DFT results

According to isotropic Eliashberg theory in PBEsol, cubic YZrCo4 (F-43m, cubic) has an isotropic Migdal–Eliashberg critical temperature of 0.0 K.
At the r2SCAN level, orthorhombic NaCdAs (Pnma, orthorhombic) shows a magnetic moment per atom of 0.00 μB/atom.
According to r²SCAN+rVV10, monoclinic Bi3S5 (P2_1/m, monoclinic) has a crystallographic density D_x of 6.68 g cm⁻³, an energy relative to the most stable decomposition products of 15 meV per atom and an atomisation energy per atom of 3.29 eV per atom.
At the HSE06+D3 level, Tl2CdSe2 (Ibam) shows a theoretical E_gap of 1.34 eV.
According to r²SCAN+U, monoclinic CuFeSc2O6 (Cm, monoclinic) has a magnetic moment per atom of 0.00 μB/atom.
At the r²SCAN+rVV10 level, PtSnO (P4/nmm) shows a theoretical E_gap of 0.00 eV.
At the r2SCAN level, monoclinic Ba2LaAg2 (C2/m, monoclinic) shows a volume of 36.7 A^3/atom.
At the r2SCAN level, La3Ru7 (P-6m2) shows a crystallographic density D_x of 10.06 g cm⁻³, an atomisation energy per atom of 5.66 eV per atom and a DOS at E_F of 1.093 per eV per atom.
At the r2SCAN level, Ti4CoIr (C2/m) shows a crystallographic density D_x of 8.21 g cm⁻³, an energy relative to the most stable decomposition products of 24 meV per atom, an atomisation energy per atom of 5.62 eV per atom and a DOS at E_F of 0.64 per eV per atom.
According to evGW0 from r²SCAN, monoclinic LaYTa2O8 (C2, monoclinic) has a lowest direct quasiparticle bandgap at the evGW₀ level of 6.74 eV.
At the r²SCAN+U level, CaMnTc2O6 (P42/nmc) shows a volume of 11.2 A^3/atom.
At the r²SCAN+rVV10 level, monoclinic ScB3S6 (P2/m, monoclinic) shows a magnetic moment per atom of 0.00 μB/atom.
At the r2SCAN level, tetragonal NbTc2 (I4/mmm, tetragonal) shows a magnetic moment per atom of 0.00 μB/atom.
According to r²SCAN+rVV10, triclinic AsTeF (P-1, triclinic) has a crystallographic density D_x of 5.15 g cm⁻³, an energy relative to the most stable decomposition products of 16 meV per atom and an atomisation energy per atom of 3.16 eV per atom.
According to PBEsol, the (001) tetragonal KCo2N2 surface (I4/mcm, tetragonal) (no spin) has a surface energy σ of 0.35 J/m^2.
At the r2SCAN level, GaTa3N6 (P1) shows a crystallographic density D_x of 9.29 g cm⁻³, an energy relative to the most stable decomposition products of 150 meV per atom and an atomisation energy per atom of 6.54 eV per atom.
At the r²SCAN+rVV10 level, hexagonal ReP (P-6m2, hexagonal) shows a volume of 14.1 A^3/atom.
At the r2SCAN level, monoclinic Ni2TiS4 (P2/m, monoclinic) shows a volume of 16.1 A^3/atom.
According to r2SCAN, tetragonal Ni4SiB (P4/nbm, tetragonal) has a magnetic moment per atom of 0.00 μB/atom.
According to r²SCAN+rVV10, orthorhombic CaAgBi (Pnma, orthorhombic) has an energy relative to the most stable decomposition products of 10 meV per atom and a DOS at E_F of 0.00 per eV per atom.
At the r2SCAN level, the (100) surface of CuBeO2 (P42/mmc) (another cut) (remark: may be polar) shows a surface energy σ of 1.51 J/m^2.
At the r2SCAN level, MnCo2Sn3 (Cmmm) shows a bulk modulus of 98 GPa.
According to r2SCAN, the (110) tetragonal Fe2CoNi surface (P4/mmm, tetragonal) has a surface energy σ of 2.12 J/m^2.
At the r²SCAN+rVV10 level, tetragonal NbFeNiAs (P4_2/mmc, tetragonal) shows a largest local moment of 2.69 μB, a spontaneous magnetization of 0.00 T, a Fermi-level spin polarization magnitude of 0.00 % and an energy change from FM to the most stable non-FM ordering of -75 meV per magnetic atom.